HSE12+SOC predicts that AlMg2LiSe4 (I-4) has a lowest optical phonon at the zone centre (negative if imaginary) of 84.14 cm⁻¹.
LDA gives Fe2Pt (Fd-3m) (spins up-up-down-down) a magnetic moment of 0.00 μB per atom.
rev-vdW-DF2 predicts that SnZn2C2 (Imm2) has a density of states within about 0.2 eV of the Fermi level of 0.297 states/eV per atom.
r2SCAN gives Ag5Na7Sb4O16 (P2) a lattice constant a of 6.803 Å, a lattice constant b of 6.986 Å, a lattice constant c of 8.801 Å, a density of 5.730 g/cm³, a mean distance to the nearest neighbour of 2.104 Å and a β of the conventional cell of 90.06 °.
HSE06 predicts that AgYPo2 (P4/mmm) has a calculated band gap of 0.00 eV.
PBEsol+D3 gives C18H16S2 (P21/c) (3 GPa) (remark: doubtful) a hole mass (harmonic mean over directions) of 2.772 m_e.
r2SCAN gives LuF3 (P63/m) a shear modulus (Hill average) of 43.54 GPa, a Young's modulus (Hill average) of 111.7 GPa, an elastic constant C11 of 115.9 GPa, an elastic constant C12 of 59.12 GPa and an elastic constant C13 of 60.77 GPa.
r2SCAN+rVV10 gives CdGeAl2O5 (P3m1) a volume of 11.0 Å³ per atom.